Bi4SeS5 (C2/m) was studied in r2SCAN+rVV10, where its bulk modulus B0 equals 33 GPa.